Simulation summary

We ran r2SCAN on a (100)-oriented surface of IrBiS (Pca2_1) (9.2 Å thick film) and found that its mean distance to the nearest neighbour is 2.429 Å, its distance between the film's outermost nuclei is 7.930 Å and its shortest distance between two atoms is 2.267 Å.
We ran r2SCAN on the (100) surface of BaAuNiSn2 (P4/nmm) (7.0 Å film) and found that its mean distance to the nearest neighbour is 2.795 Å, its distance between the film's outermost nuclei is 5.135 Å and its shortest distance between two atoms is 2.502 Å.
When a (110)-oriented surface of Sc5As4S (I4/m) (12.0 Å thick film) is calculated with r2SCAN, the mean distance to the nearest neighbour is 2.614 Å, the distance between the film's outermost nuclei is 11.12 Å and the shortest distance between two atoms is 2.522 Å.
When a (001)-oriented surface of Zr6Zn5In (Immm) (13.1 Å thick film) is calculated with r2SCAN, the mean distance to the nearest neighbour is 2.877 Å, the distance between the film's outermost nuclei is 11.46 Å and the shortest distance between two atoms is 2.826 Å.
We ran r2SCAN on a (100)-oriented surface of SrInN (P4/nmm) (7.7 Å thick film) and found that its mean distance to the nearest neighbour is 2.190 Å, its distance between the film's outermost nuclei is 6.287 Å and its shortest distance between two atoms is 2.028 Å.
We ran r2SCAN on a (100)-oriented surface of V8Ir (I4/mmm) (8.9 Å thick film) and found that its mean distance to the nearest neighbour is 2.490 Å, its distance between the film's outermost nuclei is 7.462 Å and its shortest distance between two atoms is 2.372 Å.
We ran HSE06 on a (010)-oriented surface of FeSeS (P2_1/c) (8.3 Å thick film) and found that its mean distance to the nearest neighbour is 2.252 Å, its distance between the film's outermost nuclei is 7.126 Å and its shortest distance between two atoms is 2.211 Å.
We ran PBEsol on the (110) surface of CdCN2 (I-42d) (3.4 Å film) and found that its mean distance to the nearest neighbour is 1.436 Å, its distance between the film's outermost nuclei is 2.075 Å and its shortest distance between two atoms is 1.202 Å.
We ran r2SCAN on the (010) surface of Cd6SSe5 (Cmmm) (16.8 Å film) and found that its mean distance to the nearest neighbour is 2.758 Å, its distance between the film's outermost nuclei is 14.27 Å and its shortest distance between two atoms is 2.604 Å.
When the (10-10) surface of Rb2CdSnCl6 (R-3) (6.6 Å film) is calculated with r2SCAN, the mean distance to the nearest neighbour is 2.679 Å, the distance between the film's outermost nuclei is 5.599 Å and the shortest distance between two atoms is 2.402 Å.
We ran PBEsol on a (010)-oriented surface of BaZnIn (C2/m) (10.0 Å thick film) and found that its mean distance to the nearest neighbour is 2.915 Å, its distance between the film's outermost nuclei is 7.880 Å and its shortest distance between two atoms is 2.501 Å.
When a (110)-oriented film of ScZr4N5 (approximately 10 Å thick, {210} in cubic notation, with carbon replacing the outermost nitrogen) is calculated with PBEsol, the mean distance to the nearest neighbour is 2.168 Å, the height between the outermost atoms is 9.116 Å and the distance from a replaced site to the nearest atom of the rest of the film is 2.147 Å.